DFT results

At the r²SCAN+rVV10 level, tetragonal P42/nmc ZrO₂ in which N replaces 1.56% and H replaces 1.56% of the anions (σ = 0, Zr₃₂O₆₂NH supercell) shows a mean Born effective charge of Zr of 5.44 e, a mean Born effective charge of O of -2.74 e, a mean Born effective charge of H of -0.97 e and a mean Born effective charge of N of -3.41 e.